the reaction CH2C(CH2)NH2* → CH2C(CH2)NH* + H* on Al-terminated θ-CuAl2(001) was studied in harmonic transition-state theory on RPBE//rev-vdW-DF2, where its base-10 logarithm of the forward reaction rate constant in s⁻¹ at 200 °C equals 1.4, its base-10 logarithm of the forward reaction rate constant in s⁻¹ at 300 °C equals 3.3 and its base-10 logarithm of the forward reaction rate constant in s⁻¹ at 400 °C equals 4.6.